crystal & space group & case & method & remark & result \\
\hline
(100)-oriented SrGe$_{2}$O$_{5}$ surface & P$\bar{1}$ & outermost layer O, subsurface Sr, from the bulk band edges & r²SCAN & - & ionization potential 7.73 eV \\
scandium(III) selenide & C2/m & $\mathrm{F_{Se}}$ center, 4i site at (0.26, 0, 0.75), under the growth conditions most favorable for the defect & r²SCAN with HSE06 band edges & - & ΔH$_{f}$ (E$_{F}$ = E$_{VBM}$ + E$_{g}$/2) 0.35 eV \\
ordered Sr$_{0.5}$Ca$_{0.5}$Se & P4/nmm & $\mathrm{Li_{Sr}}$ center, defect formation energy minimized over growth conditions & r²SCAN+rVV10 with HSE06 band edges & further charges may be stable & formation energy in the +1 charge state with the Fermi level at the valence band maximum 1.83 eV; formation energy in the 0 charge state with the Fermi level at the valence band maximum 1.18 eV; formation energy in the -1 charge state with the Fermi level at the valence band maximum 1.62 eV \\
C$_{22}$H$_{8}$F$_{8}$ & P$\bar{1}$ & $\mathrm{O_{F}}$ center, 2i site at (0.24, 0.8, 0.23), under the growth conditions most favorable for the defect & r²SCAN+rVV10 with HSE06 band edges & - & formation energy in the +1 charge state with the Fermi level at the valence band maximum 1.38 eV; formation energy in the 0 charge state with the Fermi level at the valence band maximum 0.57 eV; formation energy in the -1 charge state with the Fermi level at the valence band maximum 2.24 eV \\